| formula | case | method | remark | result |
|---|---|---|---|---|
| Si2H6* dissociation to SiH3SiH2* + H* on Cl/Mo(110) with 5.3 Cl atoms/nm² | 1.12 nm² cell | harmonic transition-state theory on r²SCAN+rVV10//rev-vdW-DF2 | the same calculation in rev-vdW-DF2 missed its lab check on clean surfaces' barriers; an adsorbate has partly split; it may split as it lands | log10 of the rate constant of the forward reaction in s⁻¹ at 200 °C 13.0; log10 of the rate constant of the forward reaction in s⁻¹ at 300 °C 13.0; log10 of the rate constant of the forward reaction in s⁻¹ at 400 °C 13.1 |
| elementary step CH3C(C)CHC(C)CH3* + O* → CH3C(C)CHC(C)CH2* + OH* on Ru(0001) | - | harmonic transition-state theory on r²SCAN+rVV10//rev-vdW-DF2 | the same calculation in rev-vdW-DF2 missed its lab check on barriers; the barrier may be too low, as DFT didn't follow the whole path | log10 of the forward rate constant in s⁻¹ at 200 °C, per site at unit coverages -5.7; log10 of the forward rate constant in s⁻¹ at 300 °C, per site at unit coverages -2.4; log10 of the forward rate constant in s⁻¹ at 400 °C, per site at unit coverages -0.1; log10 of the reverse rate constant in s⁻¹ at 300 °C, per site at unit coverages 4.2 |